Computed values

Al7BN8 [Cm], C_N, ordered alloy, 2a site coordinated by 1 B and 3 Al at an average distance of 1.83 Å, chemical potentials set to those of the pure elements
functional: HSE06
remark: an unsure finite-size correction; not checked against measurements
formation energy with Fermi level at valence band top (charge +5): 0.46 eV

Pb2ZrTiO6 [R3m], interstitial Cr, in the growth that favours it most, with chemical potentials relative to the elements of -2.4 eV for Cr
functional: r2SCAN with HSE06 band edges
remark: a lower state may be missing; not checked against measurements
formation energy with Fermi level at valence band top (charge +1): 1.35 eV
formation energy with Fermi level at valence band top (charge 0): 5.22 eV